We ran optPBE-vdW on orthorhombic Zr₂RuRh [Amm2] and found that its cell volume per atom is 18 Å³/atom.